Relaxed structures from a DFT study of an In vacancy near the interface of pseudomorphic In0.5Ga0.5As on InP(001)

They can include metastable forms and reference structures, such as a clean host or a free molecule. Learned potentials proposed many of the starting structures, and made any amorphous part.

A periodic cell (As56Ga24In71P40, charge +1), relaxed in r2SCAN:
191
Lattice="11.8138 0 0 0 11.8138 0 0 0 35.5036" pbc="T T T"
As 4.402 1.566 0.788
As 10.311 1.566 0.79
As 1.56 4.331 0.783
As 7.47 4.334 0.793
As 4.405 7.473 0.786
As 10.308 7.471 0.788
As 1.567 10.243 0.795
As 7.467 10.238 0.784
In 0.035 0.001 2.232
In 5.944 0 2.221
In 0.033 5.901 2.222
In 5.946 5.914 2.229
Ga 2.987 2.954 2.257
Ga 8.899 2.953 2.265
Ga 3.002 8.863 2.263
Ga 8.894 8.86 2.259
As 7.554 1.448 3.714
As 1.646 1.46 3.721
As 4.344 4.447 3.71
As 10.257 4.443 3.726
As 1.641 7.367 3.701
As 7.557 7.364 3.725
As 4.372 10.344 3.729
As 10.248 10.349 3.717
In 5.959 2.957 5.147
In 0.049 2.951 5.179
Ga 3.002 5.924 5.172
Ga 8.914 5.911 5.204
In 0.036 8.845 5.159
In 5.995 8.873 5.199
Ga 3.006 11.805 5.179
Ga 8.909 11.812 5.2
As 4.387 1.463 6.636
As 7.55 4.418 6.646
As 1.624 4.473 6.642
As 4.37 7.393 6.64
As 1.623 10.335 6.629
As 10.278 1.461 6.665
As 10.283 7.381 6.682
As 7.623 10.313 6.717
Ga 3.025 2.995 8.021
In 6.004 0.004 8.113
Ga 8.91 2.942 8.106
In 5.972 5.919 8.098
Ga 2.95 8.833 8.069
In 0.001 11.735 8.135
In 0.045 5.922 8.18
Ga 9.032 8.869 8.235
As 1.585 1.548 9.475
As 4.388 4.392 9.532
As 4.354 10.296 9.547
As 7.612 1.447 9.618
As 10.252 4.397 9.608
As 1.63 7.436 9.624
As 7.555 7.396 9.584
As 10.5 10.231 9.827
Ga 3.267 0.321 10.666
Ga 3.021 5.888 10.937
In 5.991 2.96 11.024
Ga 8.921 5.936 11.039
In 0.041 2.942 11.093
In 5.944 8.835 11.07
Ga 8.98 11.742 11.057
In 0.53 8.949 11.568
As 4.327 1.489 12.491
As 1.581 4.512 12.468
As 7.53 4.463 12.502
As 4.304 7.34 12.454
As 10.303 7.433 12.469
As 7.503 10.366 12.497
As 10.265 1.443 12.622
Ga 2.599 8.762 13.608
Ga 2.845 2.953 13.865
Ga 8.889 8.872 13.882
As 11.784 11.745 13.867
Ga 8.801 2.956 13.993
In 5.876 5.894 13.981
In 11.725 5.88 14.009
In 5.834 11.74 13.991
As 4.052 10.222 15.193
As 1.382 1.449 15.313
As 7.405 1.499 15.403
As 4.23 4.362 15.388
As 1.541 7.384 15.39
As 7.476 7.463 15.384
As 10.236 10.452 15.354
As 10.125 4.407 15.452
Ga 2.834 11.747 16.729
Ga 8.786 0.052 16.84
Ga 2.896 5.889 16.823
Ga 8.779 5.945 16.85
In 5.743 8.88 16.784
In 11.706 2.946 16.929
In 5.828 2.952 16.924
In 11.794 8.888 16.863
As 4.242 1.339 18.241
As 7.346 10.42 18.23
As 1.483 4.509 18.3
As 7.383 4.537 18.318
As 4.307 7.281 18.289
As 10.218 7.331 18.284
As 1.489 10.437 18.32
As 10.197 1.371 18.355
In 8.771 8.877 19.846
In 2.893 2.93 19.865
In 8.792 2.97 19.899
In 5.847 5.917 19.925
In 11.757 5.923 19.896
In 2.908 8.853 19.874
In 5.831 11.812 19.871
In 11.759 11.804 19.943
P 1.419 1.494 21.379
P 7.299 1.488 21.35
P 4.379 4.397 21.355
P 10.299 4.424 21.365
P 1.419 7.401 21.363
P 7.326 7.412 21.367
P 4.394 10.315 21.359
P 10.27 10.305 21.362
In 8.801 0.006 22.83
In 2.906 5.902 22.833
In 8.817 5.917 22.839
In 2.915 11.81 22.84
In 5.855 2.954 22.873
In 11.769 2.965 22.878
In 5.864 8.868 22.879
In 11.76 8.858 22.869
P 4.386 1.466 24.333
P 10.287 1.47 24.32
P 1.446 4.436 24.334
P 7.35 4.435 24.322
P 4.386 7.371 24.323
P 10.294 7.375 24.335
P 1.441 10.337 24.322
P 7.351 10.345 24.334
In 5.877 0.004 25.821
In 11.781 0.004 25.807
In 2.923 2.955 25.819
In 8.828 2.958 25.814
In 5.877 5.909 25.813
In 11.784 5.91 25.82
In 2.921 8.86 25.812
In 8.831 8.866 25.82
P 1.45 1.472 27.289
P 7.361 1.476 27.293
P 4.411 4.428 27.291
P 10.315 4.427 27.292
P 1.454 7.381 27.293
P 7.359 7.38 27.291
P 4.407 10.332 27.29
P 10.318 10.338 27.291
In 2.938 0.001 28.775
In 8.847 0.004 28.777
In 5.893 2.957 28.776
In 11.799 2.955 28.776
In 2.941 5.909 28.777
In 8.846 5.91 28.777
In 5.892 8.863 28.776
In 11.801 8.864 28.775
P 4.418 1.481 30.253
P 10.326 1.481 30.256
P 1.476 4.419 30.255
P 7.384 4.419 30.255
P 4.419 7.388 30.255
P 10.326 7.389 30.254
P 1.477 10.326 30.255
P 7.384 10.326 30.255
In 0.002 0.001 31.717
In 5.909 0.004 31.716
In 0.003 5.91 31.717
In 5.91 5.909 31.716
In 2.957 2.955 31.756
In 8.862 2.956 31.757
In 2.956 8.862 31.757
In 8.865 8.863 31.758
P 1.481 1.45 33.219
P 7.388 1.451 33.222
P 4.448 4.45 33.22
P 10.353 4.451 33.22
P 1.481 7.358 33.222
P 7.389 7.357 33.219
P 4.446 10.358 33.219
P 10.357 10.356 33.224
In 2.972 0.004 34.727
In 8.88 0.002 34.728
In 0.018 2.954 34.673
In 5.927 2.958 34.678
In 2.973 5.909 34.727
In 8.878 5.909 34.727
In 0.023 8.864 34.682
In 5.926 8.863 34.672

A periodic cell (As56Ga24In71P40, charge +3), relaxed in r2SCAN:
191
Lattice="11.8138 0 0 0 11.8138 0 0 0 35.5036" pbc="T T T"
As 4.383 1.574 0.767
As 10.295 1.569 0.771
As 1.545 4.335 0.768
As 7.45 4.336 0.77
As 4.384 7.479 0.77
As 10.289 7.479 0.767
As 1.541 10.247 0.771
As 7.452 10.24 0.768
In 0.016 0.003 2.204
In 5.92 0.002 2.185
Ga 2.968 2.957 2.232
Ga 8.875 2.952 2.228
In 0.012 5.909 2.186
In 5.919 5.908 2.194
Ga 2.965 8.864 2.229
Ga 8.871 8.857 2.233
As 1.626 1.462 3.696
As 7.525 1.452 3.679
As 10.228 4.449 3.68
As 4.32 4.45 3.69
As 1.616 7.364 3.679
As 7.524 7.36 3.692
As 10.226 10.349 3.689
As 4.321 10.36 3.68
In 0.022 2.967 5.116
In 5.93 2.95 5.109
Ga 2.966 5.914 5.144
Ga 8.879 5.897 5.149
In 0.017 8.851 5.117
In 5.918 8.864 5.112
Ga 8.871 11.806 5.143
Ga 2.986 0.005 5.153
As 4.363 1.48 6.627
As 10.246 1.475 6.591
As 1.607 4.444 6.62
As 7.518 4.412 6.616
As 4.331 7.393 6.611
As 10.246 7.371 6.618
As 1.615 10.33 6.601
As 7.503 10.329 6.619
In 0.028 0.004 8.034
Ga 8.887 2.926 8.041
Ga 2.992 2.973 8.034
In 5.919 5.902 8.045
Ga 8.866 8.839 8.034
In 5.945 0.001 8.103
In 0.022 5.912 8.096
Ga 2.971 8.867 8.051
As 1.629 1.492 9.496
As 4.337 4.435 9.542
As 10.247 4.37 9.542
As 7.516 7.369 9.535
As 10.242 10.323 9.498
As 7.58 1.464 9.589
As 1.613 7.426 9.567
As 4.308 10.341 9.566
Ga 8.856 5.835 10.932
Ga 2.973 0.069 10.971
In 0.08 2.941 10.992
In 5.947 2.957 10.976
Ga 2.985 5.935 10.97
In 0.001 8.915 10.997
In 5.917 8.85 10.977
Ga 8.969 11.774 10.999
As 1.614 4.476 12.445
As 10.266 7.304 12.397
As 4.366 1.471 12.456
As 7.545 4.392 12.482
As 4.313 7.406 12.475
As 7.526 10.369 12.484
As 1.527 10.49 12.514
As 10.421 1.366 12.557
Ga 8.567 8.505 13.588
Ga 2.955 2.949 13.822
Ga 8.944 2.91 13.923
In 5.876 5.851 13.928
Ga 2.93 8.91 13.896
In 11.805 5.861 13.957
In 5.881 11.785 13.978
As 11.808 11.701 14.076
As 1.531 1.451 15.252
As 1.609 7.394 15.348
As 7.493 1.512 15.383
As 4.266 4.368 15.384
As 10.215 4.39 15.41
As 7.471 7.381 15.42
As 4.279 10.304 15.403
Ga 2.92 0.005 16.785
Ga 2.959 5.887 16.838
Ga 8.845 5.865 16.826
In -0.001 2.931 16.864
In 5.873 2.979 16.919
In 5.857 8.86 16.899
Ga 8.554 0.351 17.202
In 0.257 8.638 17.156
As 4.313 1.384 18.29
As 1.526 4.51 18.295
As 7.427 4.54 18.332
As 4.344 7.281 18.327
As 10.197 7.305 18.315
As 10.306 1.431 18.397
As 7.411 10.403 18.351
As 1.533 10.511 18.351
In 2.938 2.963 19.907
In 11.798 5.898 19.933
In 2.952 8.863 19.923
In 5.84 0.019 19.96
In 8.828 3.01 19.96
In 5.885 5.915 19.965
In 8.852 8.88 19.972
In 11.786 11.811 20.038
P 1.463 1.518 21.404
P 7.345 1.502 21.378
P 4.42 4.41 21.389
P 10.335 4.441 21.409
P 1.447 7.404 21.372
P 7.353 7.411 21.401
P 4.412 10.322 21.405
P 10.325 10.316 21.442
In 2.935 0.014 22.895
In 8.824 0.021 22.894
In 5.888 2.961 22.917
In 11.804 2.97 22.927
In 2.938 5.912 22.87
In 8.842 5.927 22.897
In 0 8.846 22.934
In 5.891 8.868 22.928
P 10.315 1.483 24.349
P 4.406 7.379 24.348
P 4.415 1.477 24.357
P 7.375 4.441 24.35
P 1.474 4.451 24.355
P 10.321 7.382 24.367
P 1.472 10.346 24.356
P 7.37 10.352 24.359
In 11.799 0.008 25.846
In 5.894 5.913 25.846
In 5.893 0.009 25.857
In 2.944 2.963 25.851
In 8.848 2.964 25.852
In 11.806 5.911 25.858
In 2.946 8.865 25.854
In 8.849 8.872 25.855
P 1.466 1.481 27.302
P 7.375 1.483 27.308
P 4.425 4.436 27.308
P 10.331 4.434 27.31
P 1.469 7.389 27.31
P 7.373 7.387 27.304
P 4.424 10.341 27.31
P 10.331 10.346 27.308
In 2.946 0.007 28.796
In 8.855 0.008 28.799
In 5.902 2.961 28.796
In 11.809 2.958 28.795
In 2.949 5.913 28.798
In 8.854 5.914 28.796
In 5.902 8.865 28.796
In 11.809 8.868 28.796
P 4.422 1.488 30.259
P 10.33 1.489 30.261
P 1.48 4.425 30.259
P 7.388 4.426 30.26
P 4.423 7.396 30.261
P 10.329 7.396 30.259
P 1.48 10.333 30.26
P 7.388 10.333 30.26
In 0 0.005 31.719
In 5.907 0.005 31.719
In 0 5.912 31.719
In 5.907 5.912 31.719
In 2.954 2.958 31.76
In 8.861 2.958 31.761
In 2.954 8.866 31.761
In 8.861 8.865 31.76
P 1.475 1.455 33.212
P 7.382 1.454 33.215
P 4.44 4.457 33.213
P 10.348 4.456 33.214
P 1.474 7.363 33.214
P 7.381 7.362 33.213
P 4.44 10.363 33.215
P 10.347 10.363 33.213
In 2.959 0.005 34.714
In 8.868 0.002 34.715
In 0.007 2.956 34.66
In 5.914 2.958 34.66
In 2.96 5.911 34.714
In 8.865 5.909 34.713
In 0.006 8.866 34.661
In 5.913 8.863 34.66

A periodic cell (As56Ga24In71P40, charge +3), relaxed in r2SCAN:
191
Lattice="11.8138 0 0 0 11.8138 0 0 0 35.5036" pbc="T T T"
As 4.366 1.566 0.761
As 10.275 1.558 0.763
As 1.529 4.326 0.764
As 7.432 4.327 0.765
As 4.367 7.47 0.765
As 10.273 7.471 0.761
As 1.524 10.235 0.768
As 7.434 10.231 0.764
Ga 2.947 2.945 2.223
Ga 8.851 2.937 2.215
In 5.894 5.894 2.185
In 11.807 5.9 2.174
Ga 2.943 8.849 2.222
Ga 8.849 8.844 2.222
In 5.892 11.8 2.174
In 11.801 11.801 2.19
As 1.595 1.449 3.682
As 7.492 1.442 3.673
As 4.29 4.443 3.691
As 10.203 4.437 3.666
As 1.593 7.349 3.681
As 7.496 7.351 3.685
As 4.293 10.348 3.678
As 10.198 10.336 3.688
In 5.898 2.94 5.101
In 0.003 2.964 5.097
Ga 8.846 5.877 5.125
In 5.885 8.845 5.106
In 11.806 8.84 5.11
Ga 2.938 11.798 5.139
Ga 8.827 11.788 5.13
Ga 2.94 5.902 5.154
As 4.303 1.474 6.606
As 10.211 1.472 6.566
As 1.57 4.427 6.635
As 7.478 4.414 6.609
As 10.216 7.34 6.597
As 4.301 7.384 6.622
As 1.581 10.314 6.61
As 7.463 10.318 6.62
In 11.784 -0.001 8.006
Ga 8.855 2.921 7.998
Ga 2.961 2.96 8.049
Ga 8.821 8.791 8.002
In 5.887 5.894 8.062
In 11.802 5.909 8.105
Ga 2.936 8.851 8.068
In 5.847 11.784 8.074
As 1.592 1.42 9.521
As 7.476 1.506 9.535
As 7.48 7.374 9.543
As 10.237 10.26 9.465
As 4.299 4.426 9.556
As 10.143 4.393 9.569
As 1.581 7.41 9.588
As 4.259 10.322 9.594
Ga 8.557 11.487 10.657
In 0.237 3.183 10.8
In 5.859 2.94 11.035
Ga 2.969 5.93 11.01
Ga 8.849 5.946 11.016
In 5.886 8.841 11.013
In 11.801 8.882 11.06
Ga 2.918 11.812 11.057
As 4.292 1.456 12.493
As 1.611 4.474 12.548
As 7.455 4.475 12.464
As 4.287 7.409 12.506
As 10.228 7.373 12.482
As 7.492 10.356 12.502
As 1.515 10.403 12.621
As 11.799 0.129 13.844
Ga 2.933 2.908 13.941
Ga 8.938 8.904 13.909
In 5.885 0.023 13.98
In 5.877 5.96 14.02
In 11.811 5.955 13.999
Ga 2.952 8.868 14.013
Ga 8.574 3.314 14.253
As 10.411 10.422 15.316
As 1.533 1.36 15.367
As 7.526 1.495 15.416
As 4.3 4.365 15.422
As 1.626 7.393 15.45
As 7.559 7.465 15.411
As 4.354 10.293 15.437
As 10.264 4.462 15.494
Ga 8.968 0.04 16.844
In 0.006 2.891 16.945
Ga 2.979 5.881 16.881
Ga 8.868 5.981 16.916
In 0.076 8.888 16.941
Ga 2.973 11.745 16.874
In 5.909 2.964 16.971
In 5.948 8.854 16.965
As 4.354 1.365 18.32
As 1.556 4.494 18.317
As 7.466 4.552 18.341
As 4.386 7.275 18.341
As 10.305 7.347 18.34
As 7.523 10.459 18.289
As 10.288 1.382 18.387
As 1.573 10.438 18.386
In 5.943 0 19.93
In 2.969 2.947 19.928
In 8.861 2.978 19.94
In 0.019 5.904 19.939
In 2.988 8.842 19.941
In 8.879 8.889 19.933
In 0.024 -0.001 20.003
In 5.918 5.911 19.981
P 1.492 1.504 21.414
P 7.382 1.501 21.391
P 4.45 4.404 21.4
P 10.365 4.424 21.393
P 1.484 7.391 21.393
P 7.396 7.417 21.394
P 4.478 10.319 21.383
P 10.362 10.32 21.421
In 8.868 0.009 22.883
In 5.916 2.95 22.919
In 0.013 2.962 22.919
In 2.965 5.901 22.881
In 8.876 5.915 22.876
In 0.019 8.848 22.919
In 5.926 8.863 22.919
In 2.984 11.807 22.874
P 7.402 4.44 24.346
P 4.438 7.377 24.348
P 1.503 10.341 24.345
P 4.438 1.467 24.357
P 10.342 1.477 24.352
P 1.494 4.439 24.359
P 10.345 7.376 24.358
P 7.402 10.348 24.357
In 2.962 2.949 25.844
In 8.868 2.957 25.842
In 0.009 5.905 25.847
In 5.917 5.905 25.838
In 2.965 8.857 25.841
In 8.871 8.861 25.844
In 0.013 11.811 25.832
In 5.917 11.812 25.847
P 1.482 1.472 27.303
P 7.391 1.477 27.305
P 4.441 4.429 27.303
P 10.345 4.429 27.307
P 1.485 7.383 27.305
P 7.39 7.382 27.303
P 4.439 10.334 27.306
P 10.351 10.339 27.302
In 0.005 2.948 28.784
In 5.912 2.95 28.785
In 2.959 5.903 28.786
In 8.864 5.904 28.787
In 0.006 8.858 28.784
In 5.912 8.855 28.785
In 2.958 11.809 28.786
In 8.867 11.811 28.784
P 4.428 1.481 30.255
P 10.335 1.481 30.256
P 1.486 4.418 30.255
P 7.393 4.419 30.256
P 4.428 7.388 30.256
P 10.336 7.388 30.255
P 1.486 10.325 30.257
P 7.394 10.326 30.254
In 2.954 2.947 31.748
In 8.861 2.947 31.749
In 0.001 5.9 31.707
In 5.908 5.901 31.707
In 2.955 8.854 31.75
In 8.861 8.854 31.748
In 0.001 11.808 31.707
In 5.907 11.807 31.707
P 1.469 1.446 33.208
P 7.377 1.446 33.209
P 4.435 4.448 33.208
P 10.343 4.447 33.211
P 1.469 7.354 33.21
P 7.376 7.353 33.209
P 4.435 10.355 33.211
P 10.342 10.355 33.208
In 5.903 2.945 34.647
In 11.811 2.943 34.65
In 5.902 8.85 34.649
In 11.81 8.853 34.649
In 2.95 5.898 34.702
In 8.855 5.897 34.702
In 2.947 11.805 34.703
In 8.855 11.801 34.701

A periodic cell (As56Ga24In71P40, charge +3), relaxed in r2SCAN:
191
Lattice="11.8138 0 0 0 11.8138 0 0 0 35.5036" pbc="T T T"
As 4.359 1.573 0.769
As 10.27 1.566 0.771
As 1.522 4.334 0.767
As 7.427 4.334 0.771
As 4.361 7.477 0.771
As 10.267 7.478 0.769
As 1.516 10.244 0.772
As 7.428 10.239 0.768
Ga 8.847 2.949 2.229
Ga 2.94 2.957 2.233
In 5.893 5.905 2.195
In 11.8 5.904 2.187
Ga 2.937 8.861 2.229
Ga 8.844 8.857 2.233
In 5.892 11.811 2.185
In 11.796 11.81 2.204
As 1.586 1.464 3.689
As 7.491 1.453 3.68
As 10.196 4.449 3.679
As 4.288 4.453 3.693
As 1.585 7.363 3.681
As 7.492 7.363 3.69
As 4.287 10.361 3.68
As 10.186 10.351 3.696
Ga 2.942 0.007 5.144
In 5.894 2.95 5.113
In 11.796 2.962 5.117
Ga 2.934 5.917 5.15
Ga 8.846 5.899 5.145
In 11.79 8.846 5.116
In 5.883 8.863 5.11
Ga 8.826 11.808 5.154
As 4.309 1.483 6.62
As 10.197 1.483 6.602
As 1.566 4.443 6.619
As 7.482 4.42 6.611
As 4.295 7.401 6.617
As 10.205 7.369 6.62
As 1.567 10.338 6.592
As 7.45 10.334 6.627
Ga 2.947 2.975 8.035
In 5.894 5.912 8.046
Ga 8.821 8.841 8.034
Ga 2.926 8.887 8.041
In 11.785 11.81 8.035
In 5.868 -0.001 8.104
Ga 8.842 2.946 8.051
In 11.791 5.902 8.097
As 1.571 1.49 9.498
As 4.297 4.445 9.535
As 1.565 7.444 9.543
As 7.476 7.378 9.543
As 10.184 10.322 9.496
As 7.505 1.472 9.567
As 10.2 4.387 9.568
As 4.233 10.35 9.59
Ga 2.957 5.979 10.932
Ga 2.843 0.038 11
In 11.811 2.898 10.998
In 5.895 2.963 10.977
Ga 8.828 5.878 10.97
In 5.866 8.857 10.977
In 11.733 8.873 10.994
Ga 8.841 11.745 10.972
As 1.546 4.51 12.397
As 10.198 7.338 12.447
As 10.286 1.322 12.515
As 4.286 1.444 12.484
As 7.5 4.408 12.475
As 4.267 7.421 12.482
As 7.447 10.343 12.456
As 1.391 10.448 12.559
Ga 3.245 3.308 13.588
Ga 8.858 8.865 13.823
Ga 8.882 2.902 13.896
In 5.936 5.962 13.928
Ga 2.868 8.903 13.923
In 5.931 0.027 13.978
In 0.007 5.951 13.957
As 0.008 0.116 14.079
As 10.203 4.419 15.349
As 10.282 10.364 15.252
As 7.533 1.509 15.403
As 4.34 4.432 15.42
As 1.596 7.423 15.411
As 7.545 7.445 15.385
As 4.319 10.3 15.383
Ga 2.965 5.947 16.826
Ga 8.852 5.925 16.838
Ga 8.891 11.807 16.784
In 5.954 2.952 16.899
In 5.938 8.833 16.919
In 11.811 8.882 16.864
In 11.554 3.172 17.155
Ga 3.256 11.462 17.201
As 1.613 4.507 18.314
As 7.466 4.531 18.328
As 4.383 7.272 18.333
As 10.284 7.303 18.295
As 7.498 10.429 18.29
As 10.277 1.301 18.352
As 4.399 1.409 18.351
As 1.505 10.381 18.398
In 8.857 2.95 19.924
In 0.012 5.913 19.932
In 8.872 8.849 19.907
In 0.023 0.001 20.038
In 2.958 2.932 19.972
In 5.925 5.897 19.966
In 2.982 8.802 19.96
In 5.97 11.793 19.959
P 1.484 1.496 21.442
P 7.397 1.49 21.405
P 4.456 4.401 21.401
P 10.363 4.408 21.372
P 1.474 7.37 21.409
P 7.39 7.402 21.39
P 4.465 10.31 21.379
P 10.347 10.293 21.405
In 5.919 2.944 22.928
In 11.81 2.966 22.934
In 2.967 5.885 22.897
In 8.872 5.9 22.87
In 0.006 8.842 22.927
In 5.922 8.851 22.918
In 2.985 11.791 22.894
In 8.874 11.798 22.895
P 7.404 4.433 24.348
P 1.495 10.329 24.349
P 4.439 1.46 24.36
P 10.338 1.466 24.356
P 1.489 4.43 24.367
P 4.435 7.371 24.35
P 10.336 7.361 24.355
P 7.395 10.335 24.357
In 5.916 5.899 25.846
In 0.01 11.804 25.845
In 2.96 2.94 25.856
In 8.864 2.947 25.854
In 0.004 5.901 25.859
In 2.962 8.848 25.853
In 8.866 8.849 25.851
In 5.916 11.803 25.858
P 1.479 1.466 27.309
P 7.386 1.471 27.311
P 4.437 4.425 27.305
P 10.341 4.423 27.311
P 1.479 7.378 27.311
P 7.385 7.376 27.308
P 4.434 10.329 27.309
P 10.344 10.331 27.303
In 0.001 2.945 28.796
In 5.908 2.947 28.796
In 2.956 5.899 28.797
In 8.861 5.899 28.798
In 0.001 8.855 28.796
In 5.908 8.852 28.796
In 2.955 11.804 28.799
In 8.864 11.806 28.796
P 4.423 1.48 30.26
P 10.33 1.479 30.261
P 1.481 4.417 30.259
P 7.388 4.417 30.261
P 4.423 7.386 30.261
P 10.33 7.387 30.26
P 1.48 10.324 30.261
P 7.388 10.324 30.259
In 5.903 5.901 31.719
In 11.81 5.901 31.719
In 5.904 11.808 31.719
In 11.81 11.808 31.719
In 2.95 2.948 31.761
In 8.857 2.947 31.761
In 2.95 8.854 31.762
In 8.856 8.854 31.76
P 1.464 1.449 33.213
P 7.371 1.449 33.215
P 10.337 4.45 33.215
P 4.43 4.451 33.213
P 1.463 7.357 33.215
P 7.371 7.356 33.214
P 4.429 10.358 33.215
P 10.336 10.357 33.213
In 11.805 2.947 34.661
In 5.898 2.95 34.66
In 2.946 5.904 34.714
In 8.851 5.902 34.715
In 5.897 8.855 34.66
In 11.804 8.857 34.661
In 2.943 11.811 34.716
In 8.852 11.808 34.714

A periodic cell (As56Ga24In71P40, charge +2, net moment 1 μB), relaxed in r2SCAN:
191
Lattice="11.8138 0 0 0 11.8138 0 0 0 35.5036" pbc="T T T"
As 4.383 1.57 0.773
As 10.295 1.565 0.776
As 1.544 4.333 0.773
As 7.45 4.333 0.775
As 4.384 7.475 0.775
As 10.289 7.475 0.772
As 1.541 10.244 0.776
As 7.452 10.238 0.774
In 0.015 0 2.214
In 5.92 -0.001 2.197
Ga 8.875 2.949 2.238
Ga 2.968 2.953 2.242
In 0.012 5.906 2.198
In 5.92 5.906 2.206
Ga 2.965 8.861 2.239
Ga 8.872 8.854 2.242
As 1.625 1.459 3.704
As 7.526 1.45 3.69
As 4.321 4.446 3.7
As 10.228 4.446 3.69
As 1.617 7.361 3.689
As 7.524 7.358 3.702
As 10.227 10.345 3.699
As 4.321 10.355 3.69
In 5.93 2.947 5.129
In 0.022 2.962 5.133
In 0.018 8.849 5.136
In 5.92 8.861 5.13
Ga 2.985 0 5.168
Ga 2.968 5.91 5.161
Ga 8.88 5.895 5.165
Ga 8.872 11.803 5.16
As 4.361 1.473 6.639
As 10.247 1.47 6.608
As 1.607 4.44 6.633
As 7.519 4.411 6.63
As 4.333 7.388 6.626
As 10.247 7.368 6.633
As 1.617 10.327 6.619
As 7.505 10.328 6.633
Ga 8.888 2.925 8.064
Ga 2.99 2.966 8.055
In 0.024 5.908 8.118
In 5.923 5.9 8.07
Ga 8.87 8.839 8.059
Ga 2.975 8.862 8.076
In 0.028 11.812 8.062
In 5.942 11.809 8.124
As 1.628 1.487 9.519
As 10.242 10.321 9.522
As 7.576 1.461 9.602
As 4.338 4.428 9.555
As 10.247 4.371 9.561
As 1.614 7.422 9.585
As 7.52 7.37 9.554
As 4.316 10.333 9.589
Ga 2.971 0.057 11
In 0.071 2.933 11.021
In 5.946 2.953 11.001
Ga 8.863 5.843 10.964
Ga 2.986 5.925 10.993
In 5.93 8.848 11.017
In 0.003 8.909 11.029
Ga 8.962 11.775 11.028
As 10.278 7.298 12.427
As 4.37 1.462 12.474
As 7.544 4.395 12.497
As 1.617 4.464 12.462
As 4.318 7.395 12.49
As 7.545 10.357 12.518
As 1.54 10.47 12.539
As 10.406 1.365 12.576
Ga 8.644 8.54 13.682
Ga 2.962 2.945 13.848
Ga 8.947 2.919 13.945
Ga 2.917 8.865 13.932
In 0.036 5.883 13.992
In 5.881 5.852 13.951
In 5.888 11.775 14.001
As 0.001 11.687 14.103
As 1.541 1.447 15.274
As 7.508 1.501 15.396
As 4.254 4.383 15.403
As 10.215 4.415 15.418
As 7.471 7.376 15.44
As 1.554 7.458 15.42
As 4.265 10.305 15.412
In 11.649 9.023 16.715
Ga 2.923 5.927 16.844
Ga 2.89 11.796 16.831
In 11.805 2.935 16.86
In 5.873 2.971 16.916
Ga 8.86 5.896 16.874
In 5.856 8.869 16.9
Ga 8.608 0.29 17.172
As 4.315 1.379 18.291
As 1.524 4.51 18.294
As 7.424 4.533 18.331
As 4.346 7.283 18.326
As 10.261 7.356 18.26
As 1.454 10.429 18.273
As 10.307 1.431 18.399
As 7.409 10.402 18.36
In 2.936 2.961 19.897
In 11.797 5.936 19.885
In 8.871 8.843 19.928
In 2.9 8.862 19.862
In 5.836 0.014 19.957
In 8.829 3.007 19.951
In 5.886 5.913 19.956
In 0.01 11.788 19.987
P 1.458 1.513 21.393
P 7.345 1.501 21.377
P 4.417 4.41 21.386
P 10.341 4.458 21.383
P 1.443 7.406 21.366
P 7.354 7.413 21.392
P 4.382 10.309 21.375
P 10.325 10.317 21.408
In 2.933 0.009 22.872
In 8.832 0.01 22.867
In 5.886 2.96 22.905
In 11.797 2.975 22.896
In 2.932 5.915 22.854
In 8.843 5.926 22.876
In 5.877 8.872 22.895
In 11.803 8.855 22.906
P 4.411 1.473 24.348
P 10.314 1.483 24.334
P 1.468 4.448 24.343
P 7.375 4.442 24.342
P 4.404 7.381 24.338
P 1.466 10.346 24.346
P 7.364 10.35 24.341
P 10.319 7.384 24.355
In 5.893 0.006 25.84
In 11.797 0.01 25.828
In 2.94 2.962 25.834
In 8.848 2.961 25.835
In 5.892 5.914 25.831
In 11.803 5.912 25.84
In 2.942 8.866 25.837
In 8.843 8.871 25.835
P 1.464 1.48 27.296
P 7.374 1.481 27.3
P 4.422 4.435 27.299
P 10.329 4.433 27.302
P 1.467 7.388 27.302
P 7.371 7.387 27.298
P 4.422 10.34 27.302
P 10.327 10.345 27.297
In 2.945 0.005 28.785
In 8.853 0.006 28.788
In 5.9 2.959 28.784
In 11.807 2.957 28.786
In 2.947 5.912 28.788
In 8.852 5.912 28.785
In 5.9 8.865 28.786
In 11.805 8.868 28.783
P 4.421 1.487 30.255
P 10.328 1.487 30.257
P 1.479 4.424 30.256
P 7.386 4.424 30.256
P 4.421 7.394 30.257
P 10.328 7.394 30.254
P 1.478 10.332 30.255
P 7.386 10.331 30.256
In -0.001 0.003 31.715
In 5.906 0.004 31.716
In -0.001 5.911 31.715
In 5.906 5.91 31.715
In 2.953 2.957 31.756
In 8.86 2.957 31.757
In 2.952 8.864 31.756
In 8.86 8.863 31.756
P 1.474 1.453 33.213
P 7.381 1.453 33.215
P 4.439 4.454 33.214
P 10.347 4.454 33.214
P 1.473 7.361 33.215
P 7.38 7.36 33.213
P 4.439 10.361 33.215
P 10.346 10.361 33.213
In 2.958 0.002 34.717
In 8.867 0 34.718
In 0.006 2.954 34.664
In 5.913 2.956 34.664
In 2.959 5.908 34.717
In 8.865 5.907 34.717
In 0.005 8.864 34.665
In 5.912 8.861 34.663
